- TiTaW4 (space group Cmmm): GGA-PBEsol (remark: without LO-TO splitting) maximum zone-center phonon frequency (no LO-TO splitting) 267 cm-1
- CoCuSn2 (space group P-3m1): GGA-PBEsol (remark: without LO-TO splitting) maximum zone-center phonon frequency (no LO-TO splitting) 248 cm-1
- Ti2TaNi2Al5 (space group P4/mbm): GGA-PBEsol (remark: without LO-TO splitting) maximum zone-center phonon frequency (no LO-TO splitting) 471 cm-1
- Rh3Co7 (space group Amm2): r²SCAN (remark: without LO-TO splitting) maximum zone-center phonon frequency (no LO-TO splitting) 263 cm-1
- RhAl3S6 (space group R-3): SevenNet-l3i5+D3(BJ) (machine-learned potential) (remark: without LO-TO splitting) maximum zone-center phonon frequency (no LO-TO splitting) 383 cm-1
- Sc3ZnAl2 (space group P4/mmm): SevenNet-l3i5 (machine-learned potential) (remark: doubtful: it relaxed to a cell whose proportions differ from the given one's by over 8%; without LO-TO splitting) maximum zone-center phonon frequency (no LO-TO splitting) 275 cm-1
- Sc6Au5Ag (space group Cmmm): SevenNet-0 (machine-learned potential) (remark: without LO-TO splitting) maximum zone-center phonon frequency (no LO-TO splitting) 184 cm-1
- Hg2ZnSTe2 (space group I-4m2): Stillinger-Weber (force field) (remark: without LO-TO splitting) maximum zone-center phonon frequency (no LO-TO splitting) 332 cm-1
- Ti2AgAl3 (space group Cmmm): GGA-PBEsol (remark: without LO-TO splitting) maximum zone-center phonon frequency (no LO-TO splitting) 340 cm-1
- WTi2VO8 (space group Cmmm): MACE-MPA-0 (machine-learned potential) (remark: not the ground state; without LO-TO splitting) maximum zone-center phonon frequency (no LO-TO splitting) 718 cm-1
- Hf2PdSi2 (space group C2/m): PET-OMat-S (machine-learned potential) (remark: without LO-TO splitting) maximum zone-center phonon frequency (no LO-TO splitting) 440 cm-1
- Mn6CN2 (space group P-31m): r²SCAN (remark: doubtful; without LO-TO splitting) maximum zone-center phonon frequency (no LO-TO splitting) 577 cm-1
- CaNi4Si2 (space group I4/mcm): PET-OMat-S (machine-learned potential) (remark: without LO-TO splitting) maximum zone-center phonon frequency (no LO-TO splitting) 405 cm-1
- GaB3N3P (space group P3m1): PET-OMAD-S (machine-learned potential) (remark: without LO-TO splitting) maximum zone-center phonon frequency (no LO-TO splitting) 1048 cm-1
- Rb4KH5 (space group R-3m): SevenNet-0 (machine-learned potential) (remark: without LO-TO splitting) maximum zone-center phonon frequency (no LO-TO splitting) 580 cm-1
- FeCoPt2 (space group Pmmm): GGA-PBEsol (remark: without LO-TO splitting) maximum zone-center phonon frequency (no LO-TO splitting) 238 cm-1
- InGaSTe (space group R3m): rVV10 (remark: without LO-TO splitting) maximum zone-center phonon frequency (no LO-TO splitting) 251 cm-1
- ScRh4Ga3 (space group R-3m): GGA-PBEsol (remark: without LO-TO splitting) maximum zone-center phonon frequency (no LO-TO splitting) 270 cm-1
- Co2Pt4CuAl (space group Cm): EAM (force field) (remark: without LO-TO splitting) maximum zone-center phonon frequency (no LO-TO splitting) 311 cm-1
- SnGeBi2Se5 (space group Cm): GGA-PBEsol (remark: without LO-TO splitting) maximum zone-center phonon frequency (no LO-TO splitting) 174 cm-1
- CaPdGe (space group P21/c): GGA-PBEsol (remark: without LO-TO splitting) maximum zone-center phonon frequency (no LO-TO splitting) 249 cm-1
- La2Ni3Ge (space group P-6m2): GGA-PBEsol (remark: without LO-TO splitting) maximum zone-center phonon frequency (no LO-TO splitting) 250 cm-1
- Ti5NbRu6 (space group Immm): PET-MAD-S 1.6 (machine-learned potential) (remark: without LO-TO splitting) maximum zone-center phonon frequency (no LO-TO splitting) 302 cm-1
- V2Pd5 (space group C2/c): GGA-PBEsol (remark: without LO-TO splitting) maximum zone-center phonon frequency (no LO-TO splitting) 239 cm-1